Calculated properties

At the r²SCAN+rVV10 level, orthorhombic HfO₂ (space group Pbca, antipolar) (clamped to the polar phase's (101) plane at 0% biaxial strain, in its own lowest orientation) (remark: not checked against measurements) shows a ΔE relative to the polar Pca2_1 film of -18.6 meV per formula unit. According to HSE06 on r²SCAN+rVV10 geometries, orthorhombic antipolar ZrO₂ (space group No. 61, Pbca) containing silicon on 6.25% of its cation sites (clamped to the polar phase's (111) plane at 0% biaxial strain, in its own lowest orientation, one quasi-random Zr30Si2O64 cell) (remark: not checked against measurements) has a ΔE relative to the polar Pca2_1 film of 40.7 meV per formula unit. According to r²SCAN+rVV10, Hf₀.₅Zr₀.₅O₂ in the tetragonal P42/nmc structure with Gd replacing 6.25% of the cations, charge-balanced by vacancies on 1.56% of the O sites (clamped to the polar phase's (001) plane at +3% biaxial strain, in its own lowest orientation, one quasi-random Hf15Zr15Gd2O63 cell) (remark: this method missed its lab check; the tetragonal cell is distorted, and is tetragonal only on average) has a ΔE relative to the polar Pca2_1 film of 65.4 meV per formula unit. According to HSE06 on r²SCAN+rVV10 geometries, monoclinic ZrO₂, space group P21/c, with Ge substituted on 6.25% of the cation sublattice (clamped to the polar phase's (001) plane at -3% biaxial strain, in its own lowest orientation, one quasi-random Zr30Ge2O64 cell) (remark: not checked against measurements) has a ΔE relative to the polar Pca2_1 film of -62.2 meV per formula unit. According to r2SCAN, Mg-substituted Pbca ZrO₂ (antipolar orthorhombic), Mg/(all cations) = 3.12%, compensating O vacancy site fraction = 1.56% (clamped to the polar phase's (111) plane at +1% biaxial strain, in its own lowest orientation, one quasi-random Zr31MgO63 cell) (remark: not checked against measurements) has a ΔE relative to the polar Pca2_1 film of 0.2 meV per formula unit. According to PBEsol, silicon-doped tetragonal-phase Hf₀.₅Zr₀.₅O₂ (P42/nmc), doping level 6.25% of cation sites (clamped to the polar phase's (001) plane at -2% biaxial strain, in its own lowest orientation, one quasi-random Hf15Zr15Si2O64 cell) (remark: the same calculation in r2SCAN+rVV10 missed its lab check; the tetragonal cell is distorted, and is tetragonal only on average) has a ΔE relative to the polar Pca2_1 film of -34.6 meV per formula unit. According to r2SCAN, Sr-substituted Pbca HfO₂ (antipolar orthorhombic), Sr/(all cations) = 3.12%, compensating O vacancy site fraction = 1.56% (clamped to the polar phase's (111) plane at 0% biaxial strain, in its own lowest orientation, one quasi-random Hf31SrO63 cell) (remark: not checked against measurements) has a ΔE relative to the polar Pca2_1 film of -16.0 meV per formula unit. According to LDA, orthorhombic Hf₀.₅Zr₀.₅O₂ (space group Pbca, antipolar) (clamped to the polar phase's (001) plane at -2% biaxial strain, in its own lowest orientation, one quasi-random Hf16Zr16O64 cell) (remark: not checked against measurements) has a ΔE relative to the polar Pca2_1 film of -46.4 meV per formula unit.